LaMnFeSi2 [I-4m2], (100) surface, 7.9 Å film by DFT (PBEsol) → net magnetization 0.7 μ_B/atom
V2Ir9Cu [#123], neutral vanadium antisite on the copper site, calculated in a cell of 48 atoms by DFT (PBEsol) → density of states within about 0.4 eV of the Fermi energy 0.758 states/eV per atom